DFT results

Within rSCAN, tetragonal SrCaLa4In2N2 (I4/mmm, tetragonal) (remark: doubtful: it includes the strain energy of another functional's geometry) is found to have a formation enthalpy of -0.99 eV atom⁻¹.
tetragonal GeSi3 (I-42d, tetragonal) (uniaxially strained by +3% along [100]) was studied in GFN1-xTB (tight binding), where its E_strained − E_unstrained equals 5.434 meV atom⁻¹ and its applied uniaxial stress (σ > 0 for tension) equals 2.629 GPa.
Within rev-vdW-DF2, MoVC2 (P63/mmc) is found to have a calculated band gap of 0.00 eV.
Within LDA, tetragonal Sb2Al3As5 (I-4m2, tetragonal) (at p = 3 GPa) (remark: without LO-TO splitting) is found to have a top zone-centre optical mode of 400 cm⁻¹.
Ga2AlBP4 (R3m) was studied in HSE06, where its calculated direct gap E_g,dir equals 1.666 eV.
Within HSE06, tetragonal LaOsSi3 (I4mm, tetragonal) (-1% biaxial strain parallel to (001)) is found to have a volume of 17.9 Å³ per atom.
rhombohedral Bi (-1.6% biaxial strain parallel to (11-20)) was studied in PET-OMat-S (machine-learned potential), where its lowest ω_opt(Γ) (< 0 if imaginary) equals 75.49 cm⁻¹.
trigonal BaSrAl4O8 (P-31m, trigonal) was studied in r2SCAN, where its calculated direct gap E_g,dir equals 5.219 eV.